Formula; Symmetry; Case; Theory; Remark; Result
a-Al2O3/a-SiO2 stack; -; "O atom (bonded to 3 Al at 1.77 to 1.82 Å; 2.2 Å from the defect's centre; 2.8 Å into the amorphous Al2O3 from the interface) at an O vacancy (charge 0; 2.6 Å into the amorphous Al2O3 from the interface) in a stack"; HSE06 ΔSCF; "atoms' shifts narrowly missed their lab check; one small model of the interface"; O 1s CLS vs. mean BE inside defect-free a-Al2O3 0.60 eV
SiO2/Si(001) (model 3); -; "O atom (bonded to 2 Si at 1.65 to 1.68 Å with an angle of 129°; 4.0 Å from the defect's centre; 0.1 Å into the Si from the interface) at a Si vacancy (charge -2; 3.4 Å into the Si from the interface) in a stack"; HSE06 ΔSCF; "atoms' shifts narrowly missed their lab check; one small model of the interface; includes this model's interface dipole"; O 1s CLS vs. mean BE inside defect-free a-SiO2 -2.46 eV
amorphous InGaZnO_x (In/Ga/Zn molar ratio 2/1/2); -; "O atom (neighbours Ga at 1.91 Å (which has 3 O), Ga at 1.98 Å (5 O), Zn at 2.03 Å (4 O), In at 2.29 Å (6 O); 2.97 Å from the defect) at an O vacancy (charge 0; the missing O was bonded to 1 In, 1 Ga and 1 Zn; nearest metals Ga at 1.6 Å, In at 1.6 Å, Zn at 2.0 Å, In at 3.3 Å and Zn at 3.4 Å)"; r2SCAN ΔSCF; "not checked against measurements; a learned potential made the glass"; ΔEB(O 1s) with respect to the pristine-film O average 0.42 eV
amorphous In-Zn oxide (In:Zn = 1:2); -; "O atom (neighbours Zn at 1.89 Å (which has 5 O), Zn at 1.98 Å (2 O), Zn at 2.01 Å (5 O), In at 2.16 Å (6 O); 3.8 Å from the defect) at an O vacancy holding one H (charge -1; as H on metal; the missing O was bonded to 5 Zn; nearest metals Zn at 1.8 Å, Zn at 1.9 Å, Zn at 2.1 Å, Zn at 2.2 Å and Zn at 2.3 Å)"; HSE06 ΔSCF on r2SCAN geometries; "not checked against measurements; a learned potential made the glass; it may ionize in a larger cell; metals trap two of the electrons, and in HSE06 such forms are almost never as stable as charge +1; without the cell's charged background, about 0.2 eV higher per unit of positive charge"; ΔEB(O 1s) with respect to the pristine-film O average -0.47 eV
a-ZrO2/a-Al2O3 stack; -; "O atom (bonded to 3 Zr at 2.04 to 2.30 Å; 1.7 Å from the defect's centre; 5.6 Å into the amorphous ZrO2 from the interface) at an O vacancy (charge +2; 5.6 Å into the amorphous ZrO2 from the interface) in a stack"; HSE06 ΔSCF; "atoms' shifts narrowly missed their lab check; one small model of the interface; includes a wider rearrangement of the stack"; EB(O 1s, with defect) − EB(O 1s, same atom without defect) -0.21 eV
Al2O3 film on the Si(001) substrate; -; "O atom (bonded to 3 Al at 1.79 to 1.93 Å; 2.5 Å from the defect's centre; 4.6 Å into the amorphous Al2O3 from the interface) at an O vacancy (charge 0; 4.3 Å into the amorphous Al2O3 from the interface) in a stack"; HSE06 ΔSCF; "atoms' shifts narrowly missed their lab check; one small model of the interface"; O 1s CLS vs. mean BE inside defect-free a-Al2O3 -0.43 eV
amorphous InGaZnO4 (a-InGaZnO4); -; "O atom (neighbours In at 2.11 Å (which has 6 O), In at 2.11 Å (5 O), In at 2.15 Å (6 O); 2.52 Å from the defect) at an O vacancy holding one H (charge -1; as H on metal; the missing O was bonded to 2 In and 2 Zn; nearest metals Zn at 1.8 Å, Zn at 2.0 Å, In at 2.1 Å, In at 2.6 Å and Zn at 3.8 Å)"; LAK ΔSCF on r2SCAN geometries; "not checked against measurements; a learned potential made the glass; it may ionize in a larger cell; metals trap two of the electrons, and in HSE06 such forms are almost never as stable as charge +1; without the cell's charged background, about 0.2 eV higher per unit of positive charge"; ΔEB(O 1s) with respect to the pristine-film O average -1.01 eV
amorphous Ga-Zn-O with Ga:Zn = 1:2; -; "O atom (neighbours Ga at 1.84 Å (which has 4 O), Zn at 1.89 Å (4 O), Ga at 1.90 Å (4 O); 2.04 Å from the defect) at an O vacancy (charge +2; the missing O was bonded to 1 Ga and 2 Zn; nearest metals Zn at 1.9 Å, Ga at 2.2 Å, Zn at 2.6 Å, Ga at 3.2 Å and Ga at 3.9 Å)"; LAK ΔSCF on r2SCAN geometries; "not checked against measurements; a learned potential made the glass; includes a lasting rearrangement of the glass; without the cell's charged background, about 0.2 eV higher per unit of positive charge"; ΔEB(O 1s) with respect to the pristine-film O average 1.21 eV
bare MgO(100); -; O atom (bonded to C, and to 4 Mg of the surface) of intact adsorbed Mo(CO)6, coverage 0.71 per nm²; PBEsol ΔSCF on r2SCAN+rVV10 geometries; "not checked against measurements; a bond of the surface opens"; shift in O 1s binding energy from O bonded to C in gaseous hexacarbonylmolybdenum -3.61 eV
amorphous In-Ga-O with In:Ga = 2:1; -; "O atom (of a hydroxyl; neighbours In at 2.15 Å (which has 5 O), In at 2.18 Å (7 O), In at 2.32 Å (5 O); H at 1.006 Å; 1.01 Å from the defect) at interstitial H (charge -1; as a hydroxyl; nearest metals Ga at 2.4 Å, In at 2.5 Å, In at 2.7 Å, In at 2.7 Å and In at 2.8 Å)"; LAK ΔSCF on r2SCAN geometries; "a learned potential made the glass; metals trap two of the electrons, and in HSE06 such forms are almost never as stable as charge +1; without the cell's charged background, about 0.2 eV higher per unit of positive charge"; ΔEB(O 1s) with respect to the pristine-film O average 0.73 eV
A-La2O3; -; vacancy–Y complex (V_O–Y_La), charge +2, on the O site with 4 La at 2.37 to 2.45 Å, atom: O with 1 Y at 2.39 Å and 5 La at 2.67 to 3.03 Å, 2.4 Å from the defect; HSE06 ΔSCF on r2SCAN geometries; such values missed their lab check; "O 1s XPS chemical shift vs. the equivalent site in the defect-free crystal 0.27 eV; O 1s core-level binding energy shift relative to the average over O sites in the perfect crystal 0.01 eV"
zircon-type ZrSiO4; -; vacancy–F complex (V_Si–F_O), charge -3, atom: O with 2 Zr at 1.93 to 1.99 Å, 1.8 Å from the defect; PBEsol ΔSCF on r2SCAN geometries; such values missed their lab check; O 1s core-level shift relative to the perfect crystal -2.70 eV
hydroxylated α-Al2O3(0001), with 15.3 bridging OH per nm²; -; "O atom (in AlHO; bonded to H and Al) of the adsorbed product of the step (O)2AlMe* + H2O → (O)2Al(OH)* + CH4 (earlier: AlMe3 monomer binds at O-H and loses Me as CH4, then the grafted group loses Me as CH4 to another O-H), coverage 0.73 per nm²"; r2SCAN ΔSCF on r2SCAN+rVV10 geometries; "not checked against measurements; the product may have lower forms"; "O 1s binding energy shift relative to O bonded to 2 H in gas-phase H2O -4.14 eV; O 1s XPS shift due to initial-state effects, relative to O with 2 bonded H neighbors in H2O vapor -2.07 eV"
amorphous Al2O3 on amorphous InGaZnO4; -; "O atom (bonded to 1 Al at 1.77 Å, 1 Ga at 1.94 Å and 1 In at 2.19 Å; 2.3 Å from the defect's centre; 0.2 Å into the amorphous InGaZnO4 from the interface) at an O vacancy (charge 0; 0.2 Å into the amorphous InGaZnO4 from the interface) in a stack"; r2SCAN ΔSCF on HSE06 geometries; "atoms' shifts narrowly missed their lab check; one small model of the interface"; O 1s CLS vs. mean BE inside defect-free a-InGaZnO4 -0.11 eV
amorphous In-Zn oxide (In:Zn = 1:5); -; "O atom (of a hydroxyl; neighbours Zn at 1.94 Å (which has 4 O), In at 2.02 Å (4 O); H at 1.025 Å; 1.02 Å from the defect) at an O vacancy holding two H (charge +2; as one H on metal and a hydroxyl; the missing O was bonded to 2 In and 2 Zn; nearest metals Zn at 1.9 Å, Zn at 1.9 Å, In at 2.6 Å, In at 2.9 Å and Zn at 3.3 Å)"; r2SCAN ΔSCF; "a learned potential made the glass; without the cell's charged background, about 0.2 eV higher per unit of positive charge"; ΔEB(O 1s) with respect to the pristine-film O average 0.83 eV
amorphous Ga-Zn oxide (Ga:Zn = 1:1); -; "O atom (neighbours Ga at 1.90 Å (which has 4 O), Zn at 1.95 Å (5 O), Zn at 1.96 Å (4 O); 2.51 Å from the defect) at interstitial H (charge -1; as H on metal; nearest metals Zn at 1.6 Å, Ga at 1.8 Å, Zn at 2.4 Å, Ga at 3.0 Å and Zn at 3.1 Å)"; r2SCAN ΔSCF; "not checked against measurements; a learned potential made the glass; usually not the lowest form at this charge; without the cell's charged background, about 0.2 eV higher per unit of positive charge"; ΔEB(O 1s) with respect to the pristine-film O average -0.70 eV
α-cristobalite SiO2(101) with 4.9 OCH3 per nm²; -; "O atom (in OH; bonded to H, and to C of the surface; donating an H bond to O) of reacted atomic O (turned into OH (with H from the slab, on C)), coverage 0.61 per nm²"; r2SCAN ΔSCF on r2SCAN+rVV10 geometries; "not checked against measurements; other products may be lower"; "O 1s binding energy shift relative to O bonded to 2 H in gas-phase H2O -2.67 eV; O 1s XPS shift due to initial-state effects, relative to O with 2 bonded H neighbors in H2O vapor -0.66 eV; final-state relaxation contribution to the O 1s chemical shift from oxygen bonded to 2 hydrogen atoms in the free H2O molecule -2.01 eV"
a-SiO2/a-InGaZnO4 stack (model 2); -; "O atom (bonded to 1 Si at 1.61 Å, 1 Zn at 1.97 Å and 1 In at 2.37 Å; 5.7 Å from the defect's centre; 0.1 Å into the amorphous SiO2 from the interface) at an O vacancy with added H (charge +1; 1.0 Å into the amorphous InGaZnO4 from the interface) in a stack"; HSE06 ΔSCF; "atoms' shifts narrowly missed their lab check; one small model of the interface; includes a wider rearrangement of the stack"; EB(O 1s, with defect) − EB(O 1s, same atom without defect) 0.17 eV
monoclinic ZrO2; P21/c; Rh on Zr's site, charge -3, atom: O with 2 Zr at 2.02 to 2.14 Å and 1 Rh at 2.09 Å, 2.1 Å from the defect; r2SCAN ΔSCF; such values missed their lab check; "O 1s XPS chemical shift vs. the equivalent site in the defect-free crystal -0.76 eV; O 1s core-level binding energy shift relative to the average over O sites in the perfect crystal -0.99 eV; O 1s initial-state CLS vs. the equivalent site in defect-free bulk -0.51 eV; final-state contribution to the O 1s core-level shift relative to the same site in the perfect crystal -0.25 eV"
a-HfO2/a-InGaZnO4 stack; -; "O atom (bonded to 1 H at 0.99 Å, 1 Zn at 1.99 Å and 1 In at 2.02 Å; bonded to the added H; 2.1 Å into the amorphous InGaZnO4 from the interface) at Si on Ga's site with added H (charge +2; 2.6 Å into the amorphous InGaZnO4 from the interface) in a stack"; HSE06 ΔSCF; "atoms' shifts narrowly missed their lab check; one small model of the interface; includes a wider rearrangement of the stack"; O 1s CLS vs. mean BE inside defect-free a-InGaZnO4 0.92 eV
hydroxylated monoclinic HfO2(-111), with 2.3 terminal OH, 2.3 bridging OH and 2.3 H2O per nm²; -; O atom (bonded to C, and to Hf of the surface) of intact adsorbed acetic acid, coverage 0.76 per nm²; PBEsol ΔSCF on r2SCAN+rVV10 geometries; "not checked against measurements; at best metastable, as a reacted form is lower"; O 1s XPS chemical shift referenced to the O atom bonded to C in the free AcOH molecule -0.81 eV
clean (110) surface of molybdenum; -; "O atom (in C5H13O2Si; bonded to C and Si, and to 2 Mo of the surface) of reacted Si(nPr)(OMe)3 (split into C5H13O2Si (on Mo) and CH3O (on Mo)), coverage = 0.65/nm2"; PBEsol ΔSCF on r2SCAN+rVV10 geometries; "not checked against measurements; other products may be lower"; core-level O 1s binding-energy shift (relative to O bonded to C and Si in gaseous Si(nPr)(OMe)3, after adding the adsorbate-free surface's work function) -0.21 eV
hydroxylated β-Ga2O3(010), with 5.8 terminal OH and 5.8 bridging OH per nm²; -; "O atom (in C2H6GaO3; bonded to 2 O; accepting an H bond from O) of the adsorbed product of the step O-GaMe2* + O3 → O-GaMe(OOOMe)* (earlier: GaMe3 binds at O-H and loses Me as CH4), coverage 0.73 per nm²"; r2SCAN ΔSCF on r2SCAN+rVV10 geometries; "not checked against measurements; the product may have lower forms; less sure, as electrons probably drifted into a level that the hole pulls down"; "core-level shift of O 1s with respect to the O bonded to 2 O in gaseous O3 -7.53 eV; final-state (screening) contribution to the O 1s core-level binding-energy shift relative to O bonded to 2 O in gaseous O3 -2.79 eV"
amorphous Ta2O5 between TiN(001) electrodes with 5.2 more O per nm²; -; "O atom (bonded to 2 Ta at 1.87 to 1.92 Å with an angle of 157°; 3.4 Å from the defect's centre; 5.2 Å into the amorphous Ta2O5 from the electrode's outer plane) at N on O's site (2.0 Å into the amorphous Ta2O5 from the electrode's outer plane) in a stack"; PBEsol ΔSCF on r2SCAN geometries; "atoms' shifts narrowly missed their lab check; one small model of the interface"; "EB(O 1s, with defect) − EB(O 1s, same atom without defect) -0.23 eV; O 1s core-level shift in the initial-state approximation, with respect to the same atom in the absence of the defect -0.18 eV; screening part of the defect-induced O 1s core-level shift (same atom, with vs. without the defect) -0.05 eV"
amorphous In-Ga-Zn oxide (In:Ga:Zn = 3:2:1); -; "O atom (neighbours Zn at 1.99 Å (which has 4 O), In at 2.07 Å (6 O), In at 2.11 Å (6 O), In at 2.61 Å (5 O); 2.44 Å from the defect) at interstitial H (charge -1; as H on metal; nearest metals In at 1.8 Å, In at 1.9 Å, Zn at 3.0 Å, In at 3.2 Å and Ga at 3.2 Å)"; LAK ΔSCF on r2SCAN geometries; "not checked against measurements; a learned potential made the glass; usually not the lowest form at this charge; includes a lasting rearrangement of the glass; without the cell's charged background, about 0.2 eV higher per unit of positive charge"; ΔEB(O 1s) with respect to the pristine-film O average -0.21 eV
SiO2 on Si0.75Ge0.25(001) strained to Si; -; "O atom (bonded to 2 Si at 1.63 to 1.66 Å with an angle of 130°; 3.4 Å from the defect's centre; 0.8 Å into the amorphous SiO2 from the interface) at a Si dangling bond (backed by three Si) (charge 0; spin moment 1 μB; 0.8 Å into the Si0.75Ge0.25 from the interface) in a stack"; PBEsol ΔSCF on HSE06 geometries; "atoms' shifts narrowly missed their lab check; one small model of the interface; the alloy is an ordered stand-in; the mean of any spin-split line"; O 1s CLS vs. mean BE inside defect-free a-SiO2 -1.14 eV
a-Al2O3/a-In3GaZn2O8 stack; -; "O atom (bonded to 1 H at 0.96 Å, 1 Al at 1.91 Å and 1 In at 2.11 Å; bonded to the added H; 0.6 Å into the amorphous In3GaZn2O8 from the interface) at an In vacancy with added 2 H (charge -1; 2.0 Å into the amorphous In3GaZn2O8 from the interface) in a stack"; PBEsol ΔSCF on HSE06 geometries; "atoms' shifts narrowly missed their lab check; one small model of the interface"; "O 1s CLS vs. mean BE inside defect-free a-In3GaZn2O8 0.99 eV; initial-state part of ΔEB(O 1s) w.r.t. the mean EB of interior sites in amorphous In3GaZn2O8 with the defect absent -0.30 eV; ΔBE(O 1s), final-state component, w.r.t. avg. BE inside defect-free a-In3GaZn2O8 1.29 eV"
HfO2 film on the Si(001) substrate; -; "O atom (bonded to 3 Hf at 2.03 to 2.16 Å; 4.6 Å from the defect's centre; 4.4 Å into the amorphous HfO2 from the interface) at a Si dangling bond (backed by three Si) with added O (charge -1; 0.1 Å into the amorphous HfO2 from the interface) in a stack"; r2SCAN ΔSCF on HSE06 geometries; "atoms' shifts narrowly missed their lab check; one small model of the interface"; O 1s CLS vs. mean BE inside defect-free a-HfO2 -0.59 eV
diamond (C); -; Sn–O complex (Sn_C–O_C), charge +2, atom: O with 3 C at 1.61 to 1.63 Å and 1 Sn at 1.93 Å, part of the defect; r2SCAN ΔSCF; "such values missed their lab check; one k-point can split like atoms by about 0.3 eV; less sure, as charge may have moved towards the hole"; "O 1s XPS chemical shift vs. interstitial O (q = 0) 4.09 eV; final-state contribution to the O 1s core-level shift relative to interstitial O in charge state 0 -1.92 eV"